First-principles data

Formula  Symmetry  Method  Remark  Calculated bandgap energy [eV]  lab value
Cr$_2$Ti$_3$Nb(PO$_4$)$_6$  P1  DFT-HSE06  -  1.36  -
C$_{13}$H$_{12}$N$_4$O$_3$S  P2$_1$/m  DFT-HSE06  -  2.50  -
Pd$_4$Pt$_7$Sb  C2/m  DFT-r2SCAN  -  0.00  -
LaNi$_2$Ga$_9$  P6/mmm  DFT-r2SCAN  -  0.00  -
Rb$_2$AlBr$_5$  I4mm  DFT-HSE06  -  4.43  -
Rb$_2$VTeSe$_2$  C2/m  DFT-HSE06  -  1.89  -
La$_4$O$_4$Te$_3$  Amm2  DFT-HSE06  -  1.47  -
Er$_5$S$_7$  C2/m  DFT-r2SCAN  4f levels left out  0.00  -
Cu$_2$VO$_3$(PO$_4$)  Cm  DFT-HSE06  -  3.60  -
Ti$_2$Ir$_2$PdCuAl$_2$  P$\bar{4}$m2  DFT-r2SCAN  -  0.00  -
Ca$_2$PdSb$_2$  C2/m  DFT-HSE06  -  0.00  -
RhAsS  Pmn21  DFT-HSE06  -  0.82  RhAsS (phase not stated): band gap 1.2 eV
K$_3$SbCl$_7$  Cm  r2SCAN+rVV10  -  0.35  -
KBiHg$_2$F$_8$  Pmmm  DFT-HSE06  -  4.03  -
Pr2PtO4  Cmce  DFT-HSE06  4f levels left out  2.02  -
KCuP$_3$O$_9$  P1  DFT-HSE06  -  4.31  -
BaAuSbSe$_3$  P2$_1$/m  r2SCAN+rVV10  -  0.56  -
YNiCuSn  F$\bar{4}$3m  DFT-r2SCAN  -  0.00  -
CrTi2Te6  P-3m1  r2SCAN+rVV10  -  0.00  -
Ti$_2$NbGe  P4/mmm  DFT-r2SCAN  -  0.00  -
C$_{17}$H$_{14}$CuN$_3$S  P$\bar{1}$  DFT-HSE06  -  2.15  -
LaAuOTe  P4/nmm  DFT-HSE06  -  1.63  -
Y$_3$In$_3$HfTe$_8$  R$\bar{3}$m  r2SCAN+rVV10  -  0.00  -
K$_3$GaH$_6$  Cmc2$_1$  DFT-HSE06  -  4.44  -